DFT results

Within r²SCAN on r²SCAN+rVV10 geometries, a C atom (bonded to 3 H and N; one of 10 alike) of intact adsorbed Ta(NMe2)5 on pristine TiN(100) (coverage 0.86 per nm²) (remark: the hole is probably overscreened in this small cell) is found to have a Q_Bader of C (final state, incl. core-hole charge) of -0.79 e and an adsorbate's uptake of Bader electrons in response to core ionisation (overstates the charge transfer) of 0.63.